Computed values

formula, case, method, remark, initial-state O 1s binding-energy shift (relative to its element's mean in the defect-free film) [eV], initial-state O 1s binding-energy shift (relative to the same atom without the defect) [eV]
amorphous InGaZnO4 (cooled at 270 K/ps), "O atom (bonded to 1 In, 1 Ga and 1 Zn; 3.49 Å from the defect) at an O vacancy holding one H (charge -1; as H on metal; the missing O was bonded to 2 In, 1 Ga and 1 Zn; nearest metals In at 1.9 Å, Ga at 1.9 Å, Zn at 2.0 Å, In at 2.7 Å and Ga at 3.6 Å)", r2SCAN, "not checked against measurements; a learned potential made the glass; it may ionize in a larger cell; metals trap two of the electrons, and in HSE06 such forms are almost never as stable as charge +1; without the cell's charged background, about 0.2 eV higher per unit of positive charge; with the core hole its sign may differ", -0.07, 0.02